Simulation summary

Q: What does r²SCAN give for an extra Ir atom in amorphous Ta36Si14N50 (relaxed from the largest voids, mean over sites) (remark: not checked against measurements; a learned potential made the glass; the glass settled further at some sites; an estimate, as the glass settled further at some sites)?
A: The solution energy with respect to elemental bulk Ir is 0.51 eV.

Q: What does ωB97M-V/SMD//B3LYP-D4 with 12 explicit outer waters and a learned potential's vibrations give for the aqueous conversion of [AsO3(H3SiO4)]²⁻ (tetrahedral, singlet, ligand bound by 1 O, protonated at O ×3) to [AsO2(H2SiO4)(OH)]²⁻ (tetrahedral, singlet, ligand bound by 1 O, protonated at O ×2) (balanced by liquid water; ligand, in any protonation state: silicate) (remark: not checked against measurements; unsure by about 10 kJ/mol)?
A: The standard-state Gibbs free energy change (25 °C) is 15.0 kJ/mol.

Task: estimate the PBEsol on HSE06 geometries result for a Si dangling bond (backed by two O and one Si) with added NH2 (charge 0; 1.7 Å into the amorphous SiO2 from the interface; nearest its centre are N at 0.3 Å, H at 1.1 Å and H at 1.1 Å) in a stack of SiO2/Si(110) interface (remark: atoms' shifts narrowly missed their lab check; one small model of the interface).
Answer: defect-induced O 1s BE shift in the initial-state approximation (one atom, 3.1 Å from the defect center) 0.17 eV, defect-induced Si 2p BE shift in the initial-state approximation (one atom, 3.2 Å from the defect center) 0.03 eV, defect-induced O 1s BE shift in the initial-state approximation (one atom, 3.2 Å from the defect center) 0.03 eV, defect-induced O 1s BE shift in the initial-state approximation (one atom, 3.3 Å from the defect center) -0.11 eV, defect-induced Si 2p BE shift in the initial-state approximation (one atom, 3.4 Å from the defect center) 0.07 eV and defect-induced Si 2p BE shift in the initial-state approximation (one atom, 3.5 Å from the defect center) 0.06 eV

Task: estimate the r2SCAN with half a core hole result for an O atom (neighbours Ga at 1.83 Å (which has 4 O), Ga at 1.89 Å (4 O), Ga at 1.91 Å (5 O)) in amorphous gallium zinc oxide with an atomic Ga:Zn ratio of 2:1 (defect-free, quenched sample 7, 1 eV broadening, energy scale calibrated to ZnO's measured peak) (remark: such values missed their lab check; a learned potential made the glass).
Answer: photon energy at which the O K-edge absorption cross section first reaches 0.25 Mb 533.34 eV, intensity-weighted mean energy of the O K-edge absorption (528–548 eV) 539.33 eV, E_peak (O K-edge XAS, peak 1 of 2) 535.9 eV and photon energy of O K-edge absorption peak 2 of 2 540.3 eV

Q: What does transition-state theory on rev-vdW-DF2//r2SCAN+rVV10 give for the etch step (*Ge)2(*GeH)Ge(OH) + H2O(g) + H2O(g) → (*Ge)2Ge(OH)2 + *GeH2 + H2O(g) (H2O breaking the Ge-Ge dimer bond, with a second H2O as the proton's relay) on dimerized Ge(100)-(2×1) with one terminal Ge-H bond per dimer atom (1.28 nm² cell) (remark: r2SCAN+rVV10 missed its lab check on barriers)?
A: The decadic logarithm of the barrier-crossing rate constant in s⁻¹ from the adsorbed state at 25 °C is -4.3, the decadic logarithm of the barrier-crossing rate constant in s⁻¹ from the adsorbed state at 250 °C is 2.4 and the decadic logarithm of the barrier-crossing rate constant in s⁻¹ from the adsorbed state at 600 °C is 6.0.

Q: What does PBEsol on HSE06 geometries give for substitutional S on the O site paired with substitutional N on the O site in zinc(II) oxide (ZnO) (charge 0, spin 1/2, about Cs symmetry, nucleus: Zn with 1 N at 1.97 Å and 3 O at 2.00 Å, 1.97 Å from the atom with the most spin)?
A: The CQ(⁶⁷Zn) is -9.94 MHz and the site spin magnetisation (Voronoi-cell integration) is 0.019 electrons.

Task: estimate the HSE06 on r2SCAN geometries result for an In atom (bonded to 5 O at 2.09 to 2.29 Å) in amorphous In-Ga-Zn oxide (In:Ga:Zn = 2:3:1) (defect-free, quenched sample 7) (remark: such values missed their lab check, which had only other elements; a learned potential made the glass).
Answer: nuclear quadrupole interaction constant C_Q(¹¹⁵In) -136 MHz

Task: estimate the optB88-vdW//rev-vdW-DF2 result for OH* on Ir(111) with C5H5 preadsorbed at 1.9 nm⁻² (1.61 nm² cell) (remark: the same calculation in rev-vdW-DF2 missed its lab check on clean surfaces; the layer has a lower arrangement that the search missed).
Answer: formation energy referenced to gas-phase H2O and H2 0.06 eV